Simulation summary

ZnOsPd6 [P4/mmm] by SCAN => electronic DOS in a window of about ±0.2 eV centered on the Fermi energy 0.842 states/eV per atom
ZrCdAl$_{2}$ [P4/mmm, No. 123], fixed ZrGaAl$_{2}$ cell by vdW-DF2 => electronic DOS in a window of about ±0.2 eV centered on the Fermi energy 0.265 states/eV per atom, average Fermi velocity 7.757 10⁵ m/s, modulus of rigidity (Hill average) 66.19 GPa, E$_{Hill}$ 166.3 GPa, elastic modulus C$_{11}$ 202.5 GPa, elastic modulus C$_{12}$ 100.4 GPa
HfNbMoS$_{6}$ [R3, No. 146] by mBEEF (remark: not the ground state) => electronic DOS in a window of about ±0.2 eV centered on the Fermi energy 0.163 states/eV per atom, spin polarization ratio near the Fermi energy 33.64 %, largest single-site spin moment (m$_{max}$) 2.012 Bohr magnetons
Pt$_{5}$Ag [P4/mmm, No. 123], (100) biaxial strain, ε$_{∥}$ = +1.6%, ε$_{⊥}$ = 0 by HSE06 => electronic DOS in a window of about ±0.2 eV centered on the Fermi energy 0.920 states/eV per atom, E$_{strain}$ 11.57 meV/atom, mean in-plane stress σ$_{∥}$ (positive = tensile) 7.015 GPa
WGaF$_{6}$ [F-43m, No. 216] by r2SCAN+SOC => electronic DOS in a window of about ±0.2 eV centered on the Fermi energy 1.303 states/eV per atom
AuCu [Pm-3m], on the lattice of PdCu by r2SCAN => electronic DOS in a window of about ±0.2 eV centered on the Fermi energy 0.269 states/eV per atom, average Fermi velocity 11.90 10⁵ m/s, modulus of rigidity (Hill average) 37.71 GPa, E$_{Hill}$ 107.7 GPa, elastic modulus C$_{11}$ 254.2 GPa, elastic modulus C$_{12}$ 250.1 GPa [experimental value: unstrained AuCu (fcc, Fm-3m): Young's modulus 102.97 GPa (polycrystal)]
Pd6AuCu [P4/mmm], -1.2% uniaxial strain along [001] by r2SCAN+SOC (remark: doubtful) => electronic DOS in a window of about ±0.2 eV centered on the Fermi energy 1.015 states/eV per atom
Sn2ZnSb2 [P3m1] by HSE06 => electronic DOS in a window of about ±0.2 eV centered on the Fermi energy 0.387 states/eV per atom
Ti$_{6}$NO [R-3, No. 148] by r2SCAN+rVV10 => electronic DOS in a window of about ±0.2 eV centered on the Fermi energy 0.527 states/eV per atom
HfZr$_{3}$Ni$_{2}$Ge$_{2}$Si$_{2}$ [Cm, No. 8], biaxial ε$_{∥}$ = -3%, (010) plane by BEEF-vdW (remark: doubtful: the average over energy may be far from the value at the Fermi level itself, and can even change the other way) => electronic DOS in a window of about ±0.2 eV centered on the Fermi energy 0.510 states/eV per atom
AlB$_{2}$ [P6/mmm, No. 191], ε_[1-100] = +1%, uniaxial by HSE12 => electronic DOS in a window of about ±0.2 eV centered on the Fermi energy 0.101 states/eV per atom, E$_{strain}$ 1.540 meV/atom, longitudinal stress in uniaxial tension (+) or compression (−) 6.062 GPa
TaCo$_{4}$Al$_{3}$ [I4/mmm, No. 139] by TM => electronic DOS in a window of about ±0.2 eV centered on the Fermi energy 0.298 states/eV per atom, spin polarization ratio near the Fermi energy 69.04 %, largest single-site spin moment (m$_{max}$) 0.643 Bohr magnetons
HfRhIn5 [P4/mmm], at 0.5 GPa by PBEsol => electronic DOS in a window of about ±0.2 eV centered on the Fermi energy 0.414 states/eV per atom
Ta$_{6}$Sn$_{2}$As [P-62m, No. 189] by r2SCAN => electronic DOS in a window of about ±0.2 eV centered on the Fermi energy 0.775 states/eV per atom
Cd7Al3 [C2/m] by r2SCAN (remark: doubtful: the k-mesh, or the interpolation on it, may be too coarse) => electronic DOS in a window of about ±0.2 eV centered on the Fermi energy 0.318 states/eV per atom
Ba$_{3}$Ga$_{2}$Ge$_{2}$ [Immm, No. 71] by PBEsol => electronic DOS in a window of about ±0.2 eV centered on the Fermi energy 0.456 states/eV per atom, modulus of rigidity (Hill average) 22.59 GPa, E$_{Hill}$ 56.14 GPa, VRH Poisson's ratio 0.243, speed of sound (longitudinal, polycrystalline) 3.472 km s⁻¹, transverse elastic wave velocity in the polycrystal 2.023 km s⁻¹
Au$_{4}$In$_{2}$Sn [R-3m, No. 166] by rMS-RPBEl => electronic DOS in a window of about ±0.2 eV centered on the Fermi energy 0.308 states/eV per atom
MgCd$_{2}$SeTe$_{2}$ [Immm, No. 71] by WC => electronic DOS in a window of about ±0.2 eV centered on the Fermi energy 0.280 states/eV per atom
HfPd$_{2}$Se$_{6}$ [C2/m, No. 12] by rVV10 => electronic DOS in a window of about ±0.2 eV centered on the Fermi energy 0.211 states/eV per atom
CoPd2CuSn4 [P3m1], on the lattice of CoAu2CuSn4 by AM05 => electronic DOS in a window of about ±0.2 eV centered on the Fermi energy 0.624 states/eV per atom
NiCu$_{2}$ [P-3m1, No. 164] by BLYP => electronic DOS in a window of about ±0.2 eV centered on the Fermi energy 0.639 states/eV per atom, average Fermi velocity 4.532 10⁵ m/s
Hf$_{4}$Ru$_{5}$In [P4/mmm, No. 123] by optB88-vdW => electronic DOS in a window of about ±0.2 eV centered on the Fermi energy 0.234 states/eV per atom
Co3Pd4Ni [Pmm2], +0.5% uniaxial strain along [010] by r2SCAN => electronic DOS in a window of about ±0.2 eV centered on the Fermi energy 0.869 states/eV per atom, spin polarization ratio near the Fermi energy -71.60 %, largest single-site spin moment (m$_{max}$) 2.172 Bohr magnetons
Ta2Se3 [P21/m], +1% uniaxial strain along [100] by OFR2 => electronic DOS in a window of about ±0.2 eV centered on the Fermi energy 0.422 states/eV per atom